crystal	method	remark	activation barrier from the separately adsorbed reactants [eV]
the reaction CH2C(O)CHCHCH* + O* → CH2C(O)CHCCH* + OH* on Mo(110)	optB88-vdW//rev-vdW-DF2	the same calculation in rev-vdW-DF2 missed its lab check	1.72